{"formula": "trigonal HfS₂Se₂Sn", "sg": "P3m1", "xc": "rev-vdW-DF2", "density [g/cm³]": 5.967, "mean distance to the nearest neighbour [Å]": 2.626, "lattice constant a [Å]": 3.722, "lattice constant c [Å]": 24.09, "mean distance from the Hf site to its 6 nearest neighbours [Å]": 2.619}